[DFT (r2SCAN)] hexagonal Sc5Si3 [P63/mcm], (0001) slab: CH4 adsorption energy ΔE_ads in the molecular state from r2SCAN = -0.36 eV
[r2SCANh] Ba24SbN7F24 [Cm]: theoretical band gap = 2.02 eV
[DFT (r2SCAN)] Li2CaHf2N4 [R-3m]: energy relative to the most stable decomposition products = 0 meV/atom
[DFT (r2SCAN)] rhombohedral HfTi2VO6 [R3], (01-12) slab: surface energy σ = 1.40 J/m2
[DFT (r2SCAN)] monoclinic Li4Sc3Zr7Ir8Cu3Sn6Sb4 [Pm], (011) slab (remark: perhaps lowered by a distortion): surface energy σ = 1.68 J/m2
[DFT (r2SCAN)] monoclinic KSr2Si3ON5 [P21/c]: density = 3.77 g/cm3, energy relative to the most stable decomposition products = 66 meV/atom, cohesive energy per atom = 5.26 eV atom⁻¹
[DFT (r2SCAN)] rhombohedral Ta2InC [R-3m]: shear modulus = 93 GPa, tensile modulus = 238 GPa
[derived from HSE06, and from the study of doping limits (r2SCAN+rVV10, against HSE06's band edges)] tetragonal Mg4SbTe2Br [I-42m]: energy difference between the n-type and p-type doping limits = 0.36 eV
[hybrid DFT (HSE06)] rhombohedral LuAg4Sc3S8 [R3m]: theoretical band gap = 2.29 eV
[DFT (r2SCAN)] NaLiBe3O4 [I4/m]: mean atomic volume = 7.9 Å^3/atom
[DFT (r2SCAN)] wurtzite MgTe: theoretical minimum direct band gap = 3.16 eV [measured: band gap = 3.49 eV (β, wurtzite, direct)]
[r2SCAN+rVV10] CsBiTe2 [P-3m1], (10-10) surface: ionization potential = 4.61 eV
[DFT-PBEsol] hexagonal CrRuP [P-62m]: shear modulus = 113 GPa, tensile modulus = 290 GPa
[vdW-DF-cx] trigonal TaSeCl [P31m]: enthalpy of formation = -0.99 eV atom⁻¹
[hybrid DFT (HSE06)] cubic PdO [Fm-3m]: theoretical minimum direct band gap = 2.49 eV [measured: PdO (P42/mmc): band gap = 1.0 eV]
[DFT (r2SCAN)] MgSc2O4 [Fd-3m], (100) surface: surface energy σ = 1.30 J/m2
[DFT (r2SCAN)] Cu3Au-type HfRh3: compression modulus = 240 GPa
[r2SCAN+rVV10] orthorhombic CsBi2CuSe4 [Cmc21]: mean atomic volume = 29.0 Å^3/atom
[DFT (r2SCAN)] 6H-Ba3InRu2O9, (20-21) slab (remark: may be polar): surface energy σ = 1.02 J/m2
[DFT (r2SCAN)] tetragonal In4AlAs5 [I-4], (110) slab: surface energy σ = 0.78 J/m2
[harmonic phonons (r2SCAN+U, with PBEsol+U's Born charges)] Y2V2O7 [Fd-3m]: lowest optical phonon frequency at Γ from r2SCAN+U (negative if imaginary) = 64 cm^-1, r2SCAN+U maximum zone-center phonon frequency without the nonanalytic correction = 744 cm^-1, lowest vibrational frequency among modes that double the unit cell (r2SCAN with Hubbard U, negative for an unstable mode) = -189 cm^-1, lowest phonon frequency ω_min in r2SCAN+U (negative if imaginary, otherwise set to 0) = -189 cm^-1, phonon ω_max (r2SCAN+U) = 764 cm^-1
[DFT (r2SCAN)] orthorhombic KIr2O4 [Pmmn] (remark: the magnetic order is undecided): maximum local moment m_max = 0.25 μB, magnetization = 0.05 T, modulus of the electron spin polarization P(EF) = 35 %, E(lowest non-FM order) − E(FM) = 0.0 meV per magnetic atom
[r2SCAN+rVV10] CaBe2Sb2 [P-3m1], (0001) surface: surface energy σ = 0.43 J/m2
[DFT (r2SCAN)] orthorhombic LaHfTaO6 [P212121]: density = 8.19 g/cm3, cohesive energy per atom = 7.53 eV atom⁻¹